First-principles data

isolated Cu adatom on W(110) with 25% Ti in the top layer / r²SCAN+rVV10 (remark: this method missed its lab check on metal adatoms; the added element's arrangement is assumed) / adsorption energy referenced to the isolated gas-phase atom (negative if bound): -4.012 eV
an isolated pair of neutral Na and Cs atoms, lowest electronic state found, relative to the separate atoms / scalar-relativistic Hartree-Fock (remark: not checked against measurements) / E_int at R = 0.6 Å: 692.8 eV / E_int at R = 0.7 Å: 432.0 eV / E_int at R = 0.8 Å: 269.0 eV / E_int at R = 0.9 Å: 170.7 eV / E_int at R = 1 Å: 112.5 eV / E_int at R = 1.1 Å: 77.28 eV